* AgAu2F8 (C2): r²SCAN magnetic polarization J 0.071 T
* Sc2CuAs (P21/m): r²SCAN second-order elastic constant C11 186 GPa, second-order elastic constant C12 60.3 GPa, second-order elastic constant C13 66.7 GPa, second-order elastic constant C22 178 GPa, second-order elastic constant C23 71.8 GPa, second-order elastic constant C33 140 GPa
* BaPdSeO6 (P312): r2SCAN shifted to the HSE06 gap direct absorption onset at α = 1 μm⁻¹ 3.34 eV, computed energy difference ΔE (absorption onset minus band gap) 0.10 eV, direct absorption onset at α = 10 μm⁻¹ 3.63 eV, direct optical absorption coefficient α at λ = 589 nm 0.00 per μm, maximum theoretical PV efficiency for a 0.5-micrometer-thick absorber (direct absorption only) 2.1 %
* Rb2Be(SO4)2·2H2O (P21/c): r²SCAN bulk/shear modulus ratio 2.15, speed of longitudinal sound waves 4.10 km/s, shear sound velocity 2.19 km/s, average sound speed v_avg 2.45 km/s, Debye temperature 309 K, minimal lattice thermal conductivity (k_min) 0.85 W/(m·K)
* Ac5TlAl5 (P-6m2): r²SCAN plasma frequency 2.28 eV, root-mean-square Fermi velocity 3.04 ×10⁵ m/s, ρλ 29.9 ×10⁻¹⁶ Ω m²
* Ti4Ta2Al3N3 (C2/c): r²SCAN average Bader volume per Ti atom 9.9 Å^3, average Bader volume per Ta atom 16.9 Å^3, average Bader volume per Al atom 18.1 Å^3, average Bader volume per N atom 10.5 Å^3
* Ni6Rh2Zn (C2/m): r²SCAN Ni–Ni nearest-neighbor distance 2.47 angstrom, first-neighbor distance r(Ni–Rh) 2.51 angstrom, first-neighbor distance r(Ni–Zn) 2.54 angstrom
* K3AmF8 (I4/mmm): r²SCAN magnetization M 0.33 μ_B/atom
* Ba3Fe2HfO9 (P-3m1): r2SCAN+U local magnetic moment on Fe 3.58 μ_B
* Au4Zn5Al (C2/m): r²SCAN first-neighbor distance r(Au–Al) 2.65 angstrom, first-neighbor distance r(Au–Zn) 2.65 angstrom, Zn–Zn nearest-neighbor distance 2.75 angstrom
* Cs2Sn2Sb2Te (C2/m): r2SCAN+rVV10 first-neighbor distance r(Sn–Sb) 2.92 angstrom, first-neighbor distance r(Sn–Te) 2.94 angstrom, first-neighbor distance r(Cs–Te) 3.73 angstrom
* LaMoN3 (Pm): r²SCAN average Bader charge of La 2.00 e, average Bader charge of Mo 2.29 e, average Bader charge of N -1.43 e
* HfTiZn6 (P4/mmm): r²SCAN absolute value of eQV_zz/h at the titanium nucleus 4.59 MHz, Ti NQR frequency ν_NQR (highest line) 0.983 MHz
* Sc8P4S3 (C2/m): r²SCAN imaginary part of the interband dielectric function at 3 eV 8.3, imaginary part of the interband dielectric function at 5 eV 6.9
* MgInGaSn (F-43m): r²SCAN CIELAB lightness L* 96, a* (CIELAB colour) 0.00, b* coordinate in CIELAB colour space 0.00, C* 0.00
* Na2LiI2Br (Cmc21): r2SCAN+rVV10 splitting of the top two valence bands 0.00 eV